First-principles data

According to r2SCAN+U and HSE06, rhombohedral Mg₂TaVO₆ (space group R3) has a maximum longitudinal piezoelectric coefficient e33* of 0.71 C/m2, a maximum longitudinal piezoelectric strain constant of 3.8 pC/N, a highest shear-mode piezoelectric charge coefficient of 7.2 pC/N, a magnitude of the piezoelectric charge constant under hydrostatic pressure of 0.5 pC/N, a longitudinal g_max of 19.9 mV m/N and a square of the maximum thickness-mode electromechanical coupling factor of 0.9 %.
According to r2SCAN + SOC, p-type carriers in chalcopyrite-ordered InGaAs₂ (remark: The undoped crystal's own electrons and holes change the coefficient by 10 μV/K or more up to 10¹⁸ per cm³ at 600 K and up to 10¹⁹ at 900 K, and the second set's often at heavier doping and lower temperature too. Those values, of which some even have their sign reversed, hang on the gap, and on giving electrons and holes the same relaxation time. r2SCAN usually makes a gap too narrow. HSE06 gives these bands a gap of 0.80 eV) has a Seebeck coefficient α for a doping density of 1e+18/cm³ at 900 K of -17 μV/K, a Seebeck coefficient α for a doping density of 1e+19/cm³ at 900 K of 400 μV/K, a Seebeck coefficient α for a doping density of 1e+20/cm³ at 900 K of 245 μV/K and a Seebeck coefficient α for a doping density of 1e+21/cm³ at 900 K of 107 μV/K.
At the DFT (r2SCAN) level, orthorhombic Ca₅TiN₄F₂ (space group Amm2) shows a frequency ω of the strongest infrared-active mode of 522 cm^-1, an intensity of the strongest infrared line of 1678 km/mol, a sum of infrared (IR) band intensities of 10421 km/mol and a max. polar LO freq. of 706 cm^-1.
According to r2SCAN + SOC, holes in Ca2Sb2O7 (space group Fd-3m) (remark: The undoped crystal's own electrons and holes change the coefficient by 10 μV/K or more up to 10¹⁹ per cm³ at 600 K and up to 10²⁰ at 900 K, and the second set's often at heavier doping and lower temperature too. Those values, of which some even have their sign reversed, hang on the gap, and on giving electrons and holes the same relaxation time. r2SCAN usually makes a gap too narrow. HSE06 gives these bands a gap of 1.44 eV) has a Seebeck coefficient α for a doping density of 1e+18/cm³ at 600 K of -176 μV/K, a Seebeck coefficient α for a doping density of 1e+19/cm³ at 600 K of 563 μV/K, a Seebeck coefficient α for a doping density of 1e+20/cm³ at 600 K of 415 μV/K and a Seebeck coefficient α for a doping density of 1e+21/cm³ at 600 K of 219 μV/K.